DFT (r2SCAN) gives Mn₂CoGa in F-43m (ε_biax = +2.4% in the (001) plane) a lowest optical phonon at the zone centre (negative if imaginary) of 166.8 cm⁻¹.
DFT (PBEsol) gives CrCdInF₆ in P312 a lowest optical phonon at the zone centre (negative if imaginary) of 54.03 cm⁻¹.